Computed values

AlBS$_3$ (space group Cc, #9) | HSE | calculated energy band gap: 3.52 eV
CsLiZn$_2$Te$_3$ (space group P4$_2$/mmc, #131) | DD-r2SCANH with spin-orbit coupling | calculated energy band gap: 1.99 eV
TmS2 (space group P4/nmm) | r2SCAN+rVV10 (remark: 4f levels left out) | calculated energy band gap: 0.00 eV
GaSb$_3$O$_6$ (space group P2$_1$, #4) | HSE | calculated energy band gap: 3.34 eV